First-principles data

crystal, system, functional, remark, "Hf 4f7/2 binding energy (referenced to the vacuum level of the adsorbate-free surface, calibrated to one measured line) [eV]"
amorphous HfO2 surface with OH at an areal density of 6.7 nm⁻², "surface Hf atom (bonded to 6 O, and to N of the adsorbate; 3.2 Å below the adsorbate-free surface's top heavy atom) beside intact adsorbed SiH3(NEt2), surface coverage 0.84 nm⁻²", HSE06 ΔSCF on r2SCAN+rVV10 geometries, "its lab check passed, but had no case like this; one small patch, and a learned potential made the glass; its calibration, in a metal, may not carry over; less sure for a transition metal in a compound", 20.84